formula; space group; case; method; remark; result
rhombohedral Cs₆OCl₄; R3̄c, no. 167; +2% [0001] uniaxial strain, lateral dimensions fixed; MACE-MPA-0 (machine-learned potential); -; "energy relative to the unstrained cell 1.187 meV/atom; uniaxial stress, positive in tension 0.459 GPa"
W2Mo2S5Se3; P3m1; -3% biaxial strain in the (0001) plane; PBE+D3(BJ); -; "energy relative to the unstrained cell 29.77 meV/atom; mean in-plane stress, positive in tension -9.032 GPa"
tetragonal Si₃Sn; P4̄m2, no. 115; +0.8% equibiaxial strain in (001); r2SCAN; -; "energy relative to the unstrained cell 1.317 meV/atom; mean in-plane stress, positive in tension 1.111 GPa"
rhombohedral In₂GaAl₂As₅; R3m, no. 160; -3% biaxial (112̄0) strain at constant perpendicular cell length; PBEsol; -; "energy relative to the unstrained cell 23.24 meV/atom; mean in-plane stress, positive in tension -5.235 GPa"
monoclinic HfZrSn₂Se₈; C2, no. 5; -3% equibiaxial strain in (010); PET-MAD-S 1.6+D3(BJ) (machine-learned potential); -; "energy relative to the unstrained cell 2.023 meV/atom; mean in-plane stress, positive in tension -0.370 GPa"
hexagonal ZrMoS₄; P6̄m2, no. 187; uniaxial strain ∥ [112̄0]: -1.5%; GFN1-xTB (tight binding); -; "energy relative to the unstrained cell 1.474 meV/atom; uniaxial stress, positive in tension -1.632 GPa"
orthorhombic CdHgTe₂; Pmc2₁, no. 26; uniaxial strain ∥ [100]: +3.6%; Stillinger-Weber (force field); -; "energy relative to the unstrained cell 6.195 meV/atom; uniaxial stress, positive in tension 1.636 GPa"
rhombohedral Mg₂TiSiO₆; R3, no. 146; uniaxial strain ∥ [0001]: +2%; PBEsol; doubtful: it includes the strain energy of another functional's geometry; energy relative to the unstrained cell 5.840 meV/atom